Computed values

bare C54-TiSi2(001), reaction Hf(NMe2)4 → C8H23HfN4* + H* (by C-H scission; Hf(NMe2)4 = tetrakis(dimethylamido)hafnium) at a full inhibitor layer of butylphosphonic acid (bound by BuPO3H2 → PC4H10O3* + H*; 3.8 per nm²), 1.57 nm² cell / optB88-vdW//r2SCAN+rVV10 (remark: not checked against measurements; an unconfirmed saddle; the slab has a lower form) / transition-state energy relative to the separated reactants: 0.50 eV / barrier height measured from the adsorbed state: 1.64 eV / inhibitor-induced shift in transition-state energy (inhibited minus uninhibited surface, each at its best site): 2.81 eV
gas-phase dissociation WO2(OEt)2 → WO2(OEt) + OEt / PBE0-D3(BJ)//ωB97X-D3(BJ) (remark: not checked against measurements; a structure keeps a stray imaginary mode) / bond dissociation energy at 0 K: 4.48 eV
(101) surface of α-cristobalite SiO2 at an initial F coverage of 4.9 nm⁻² and an added HF coverage of 2.5 nm⁻², removal of one surface atom as SiF4(g), 1.63 nm² supercell / HSE06//r2SCAN+rVV10 (remark: not checked against measurements; a rebuilt layer, which a real surface needn't reach; an upper bound) / E_removal (easiest site found, any ligands from the surface): 5.32 eV
fluorosilicate glass (SiOF) with 7% F (modelled as Si36F8O68), reaction Si-F + NH3 → Si-NH2 + HF of one molecule with one Si-F bond, at one 1.58 Å bond picked as typical, with the attacked Si bonded to F at 1.58, O at 1.60, O at 1.62 and O at 1.62 Å, and the leaving F to 1 Si / r2SCAN+rVV10 (remark: the glass is a bond-switching model) / ΔE_ZPE (free gas + empty glass → pre-reactive complex): 0.04 eV / zero-point energy (ZPE) contribution to the transition state energy, referenced to the isolated molecule and the empty glass: 0.02 eV / zero-point vibrational energy correction to ΔE_rxn (from the separated molecule and glass, by-product taken out to the gas phase): -0.05 eV